We ran DD-RSH-CAM on Ir on Al's site in Al8SbAs7 [F-43m] (an ordered alloy, on the 16e site with 3 As + 1 Sb neighbours at a mean 2.49 Å) and found that its zero-phonon transition energy for electron capture by the q = +1 defect is 1.11 eV, its relaxation energy for electron capture in charge state +1 is 0.22 eV, its average phonon energy ⟨ħω⟩ for electron trapping at a defect of charge +1 is 25 meV, its lower-bound Huang-Rhys factor for capture of an electron by the defect with charge +1 is 8.7, its classical electron capture barrier ΔE$_b$ (initial charge +1) is 0.90 eV and its E$_{em}$ (radiative e⁻ capture, initial charge +1) is 0.89 eV.
We ran DD-RSH-CAM on a N$_\text{i}$ center in hafnon (hafnium orthosilicate) (remark: a lower state may be missing; this method missed its lab check on levels) and found that its zero-phonon transition energy for electron capture by the q = 0 defect is 4.56 eV, its relaxation energy for electron capture in charge state 0 is 1.79 eV, its average phonon energy ⟨ħω⟩ for electron trapping at a defect of charge 0 is 87 meV, its lower-bound Huang-Rhys factor for capture of an electron by the defect with charge 0 is 20.6, its classical electron capture barrier ΔE$_b$ (initial charge 0) is 1.07 eV and its E$_{em}$ (radiative e⁻ capture, initial charge 0) is 2.77 eV.
We ran r²SCAN+rVV10 with HSE06 band edges on an Au$_\text{i}$ center in stibnite antimony sulfide [No. 62] (remark: a lower state may be missing) and found that its E$_{ZPL}$ (hole capture, initial charge -1) is 1.01 eV, its Franck-Condon shift d$_{FC}$ for capture of a hole by a center of charge -1 is 0.41 eV and its full width at half maximum of the emission band at 300 K for hole capture at charge -1 is 0.35 eV.
We ran r²SCAN+rVV10 with HSE06 band edges + a polaron self-interaction correction on a Bi$_\text{Zn}$ center in tetragonal MgZnSe$_2$ [No. 115] (ordered phase of the alloy) and found that its E$_{ZPL}$ (hole capture, initial charge 0) is 1.96 eV, its Franck-Condon shift d$_{FC}$ for capture of a hole by a center of charge 0 is 0.83 eV, its mean phonon energy E$_{ph}$ for capture of a hole by the 0 charge state is 16 meV, its lower bound on the Huang–Rhys factor S for hole capture in charge state 0 is 52.6, its classical hole capture barrier from the configuration coordinate diagram (initial charge 0) is 0.39 eV and its full width at half maximum of the emission band at 300 K for hole capture at charge 0 is 0.49 eV.
When vanadium substituting for As in monoclinic arsenic tritelluride (4i site, CN = 6 (Te), mean d = 2.87 Å) is calculated with r²SCAN+rVV10 with HSE06 band edges (remark: this method missed its lab check on levels), the E$_{ZPL}$ (hole capture, initial charge -1) is 0.47 eV, the Franck-Condon shift d$_{FC}$ for capture of a hole by a center of charge -1 is 0.09 eV and the full width at half maximum of the emission band at 300 K for hole capture at charge -1 is 0.16 eV.
We ran r²SCAN with HSE06 band edges on a Si$_\text{P}$ center in cubic InAl$_3$P$_4$ [No. 215] (ordered phase of the alloy) (remark: this method missed its lab check on levels) and found that its zero-phonon transition energy for electron capture by the q = 0 defect is 1.63 eV, its relaxation energy for electron capture in charge state 0 is 0.25 eV, its average phonon energy ⟨ħω⟩ for electron trapping at a defect of charge 0 is 37 meV, its lower-bound Huang-Rhys factor for capture of an electron by the defect with charge 0 is 6.9, its classical electron capture barrier ΔE$_b$ (initial charge 0) is 1.87 eV and its FWHM at 300 K of the luminescence from electron capture by a centre of charge 0 is 0.29 eV.
When a Ti$_\text{Sb}$ center in monoclinic BiSbTe$_3$ [No. 10] (ordered phase of the alloy) is calculated with r²SCAN+rVV10 with HSE06 band edges (remark: an unsure finite-size correction; this method missed its lab check on levels), the E$_{ZPL}$ (hole capture, initial charge 0) is 0.37 eV, the Franck-Condon shift d$_{FC}$ for capture of a hole by a center of charge 0 is 0.14 eV, the mean phonon energy E$_{ph}$ for capture of a hole by the 0 charge state is 14 meV, the lower bound on the Huang–Rhys factor S for hole capture in charge state 0 is 10.5, the classical hole capture barrier from the configuration coordinate diagram (initial charge 0) is 0.09 eV and the full width at half maximum of the emission band at 300 K for hole capture at charge 0 is 0.20 eV.
We ran r²SCAN with HSE06 band edges + a polaron self-interaction correction on Li on Si's site in Si2CN4 [Aea2] (remark: an unsure finite-size correction) and found that its zero-phonon transition energy for electron capture by the q = -2 defect is 2.36 eV, its relaxation energy for electron capture in charge state -2 is 0.79 eV, its average phonon energy ⟨ħω⟩ for electron trapping at a defect of charge -2 is 111 meV, its lower-bound Huang-Rhys factor for capture of an electron by the defect with charge -2 is 7.1, its classical electron capture barrier ΔE$_b$ (initial charge -2) is 0.78 eV and its FWHM at 300 K of the luminescence from electron capture by a centre of charge -2 is 0.71 eV.
When a Cr$_\text{i}$ center in cubic MgZn$_7$Se$_8$ [No. 216] (ordered phase of the alloy) is calculated with HSE06 (remark: a lower state may be missing; this method missed its lab check on levels), the zero-phonon transition energy for electron capture by the q = +2 defect is 1.57 eV, the relaxation energy for electron capture in charge state +2 is 0.52 eV, the E$_{em}$ (radiative e⁻ capture, initial charge +2) is 1.05 eV and the FWHM at 300 K of the luminescence from electron capture by a centre of charge +2 is 0.40 eV.
When a B$_\text{P}$ center in cubic Ga$_3$AlP$_4$ [No. 215] (ordered phase of the alloy) is calculated with HSE06, the zero-phonon transition energy for electron capture by the q = -1 defect is 1.49 eV, the relaxation energy for electron capture in charge state -1 is 0.26 eV, the average phonon energy ⟨ħω⟩ for electron trapping at a defect of charge -1 is 49 meV, the lower-bound Huang-Rhys factor for capture of an electron by the defect with charge -1 is 5.4, the classical electron capture barrier ΔE$_b$ (initial charge -1) is 1.43 eV and the E$_{em}$ (radiative e⁻ capture, initial charge -1) is 1.23 eV.
When a Ni$_\text{i}$ center in tetragonal InAlP$_2$ [No. 115] is calculated with DD-RSH-CAM (remark: a lower state may be missing; this method missed its lab check on levels), the zero-phonon transition energy for electron capture by the q = +2 defect is 1.59 eV, the relaxation energy for electron capture in charge state +2 is 0.19 eV, the average phonon energy ⟨ħω⟩ for electron trapping at a defect of charge +2 is 34 meV, the lower-bound Huang-Rhys factor for capture of an electron by the defect with charge +2 is 5.4, the classical electron capture barrier ΔE$_b$ (initial charge +2) is 2.66 eV and the E$_{em}$ (radiative e⁻ capture, initial charge +2) is 1.41 eV.
When a Nb$_\text{Al}$ center in cubic In$_3$AlAs$_4$ [No. 215] (ordered phase of the alloy) is calculated with r²SCAN+rVV10 with HSE06 band edges, the E$_{ZPL}$ (hole capture, initial charge 0) is 0.57 eV, the Franck-Condon shift d$_{FC}$ for capture of a hole by a center of charge 0 is 0.12 eV and the full width at half maximum of the emission band at 300 K for hole capture at charge 0 is 0.18 eV.